CaIn2S4 [Cccm], interstitial H, in the growth that favours it most by r²SCAN with HSE06 band edges (remark: further charges may be stable) -> formation energy at the VBM for charge state +1 -0.24 eV, formation energy at the VBM for charge state -1 4.28 eV
LaPS<sub>4</sub> [I4<sub>1</sub>/acd, No. 142], F incorporated on the S sublattice, Wyckoff position 32g (0.1, 0.11, 0.0), chemical potential limit giving the lowest defect formation energy by r²SCAN+rVV10 with HSE06 band edges (remark: further charges may be stable) -> formation energy at the VBM for charge state +1 -0.29 eV, formation energy at the VBM for charge state 0 1.61 eV, formation energy at the VBM for charge state -1 3.34 eV
ordered Cd<sub>0.5</sub>Zn<sub>0.5</sub>O [Pna2<sub>1</sub>, No. 33], missing O atom, under growth conditions most conducive to the defect, on the 4a site at (0.06, 0.61, 0.36) by r²SCAN with HSE06 band edges (remark: further charges may be stable) -> formation energy at the VBM for charge state +2 -1.83 eV, formation energy at the VBM for charge state +1 -0.54 eV, formation energy at the VBM for charge state 0 0.61 eV
antifluorite lithia, N incorporated on the O sublattice, growth conditions most conducive to defect formation by r²SCAN with HSE06 band edges -> formation energy at the VBM for charge state +3 0.88 eV, formation energy at the VBM for charge state +2 0.20 eV, formation energy at the VBM for charge state +1 0.12 eV, formation energy at the VBM for charge state 0 1.33 eV, formation energy at the VBM for charge state -1 4.43 eV
Ba2BiO4 [P1], F on O's site, site 1a at 0.63 0.63 0.18, in the growth that favours it most by r²SCAN with HSE06 band edges (remark: further charges may be stable) -> formation energy at the VBM for charge state +1 0.23 eV, formation energy at the VBM for charge state -1 1.48 eV
Cd7ZnTe8 [F-43m], Cd vacancy, site 4a at 0 0 0, in the growth that favours it most by r²SCAN+rVV10 with HSE06 band edges (remark: further charges may be stable) -> formation energy at the VBM for charge state +2 1.69 eV, formation energy at the VBM for charge state 0 1.85 eV, formation energy at the VBM for charge state -2 2.62 eV
BaTeS<sub>3</sub> [Pnma, No. 62], F incorporated on the S sublattice, 8d site (0.12, 0.51, 0.84), growth conditions most favorable to the defect by r²SCAN+rVV10 with HSE06 band edges -> formation energy at the VBM for charge state +1 0.14 eV, formation energy at the VBM for charge state 0 1.55 eV, formation energy at the VBM for charge state -1 2.64 eV
Zn3BeSe4 [I-42m], Zn on Se's site, in the growth that favours it most by r²SCAN with HSE06 band edges -> formation energy at the VBM for charge state +2 0.05 eV, formation energy at the VBM for charge state +1 1.38 eV, formation energy at the VBM for charge state 0 2.95 eV, formation energy at the VBM for charge state -1 5.13 eV, formation energy at the VBM for charge state -2 8.04 eV
KBi<sub>4</sub>F<sub>13</sub> [I-4, No. 82], missing K atom, growth conditions most conducive to defect formation by r²SCAN with HSE06 band edges (remark: further charges may be stable) -> formation energy at the VBM for charge state 0 1.03 eV, formation energy at the VBM for charge state -1 2.28 eV
inverse perovskite Sr<sub>3</sub>SnO, missing Sr atom, growth conditions most conducive to defect formation by r²SCAN+rVV10 with HSE06 band edges -> formation energy at the VBM for charge state 0 0.54 eV, formation energy at the VBM for charge state -1 0.54 eV, formation energy at the VBM for charge state -2 0.55 eV
Bi<sub>3</sub>In<sub>5</sub>S<sub>12</sub> [C2/m, No. 12], Mn incorporated on the In sublattice, Wyckoff position 4i (0.4, 0, 0.01), at the chemical potential limit that most favours the defect by r²SCAN with HSE06 band edges -> formation energy at the VBM for charge state +5 -3.69 eV, formation energy at the VBM for charge state +4 -2.86 eV, formation energy at the VBM for charge state +3 -1.92 eV
CdZnSe2 [P3m1], Zn on Cd's site, in the growth that favours it most by r²SCAN+rVV10 with HSE06 band edges -> formation energy at the VBM for charge state 0 -0.10 eV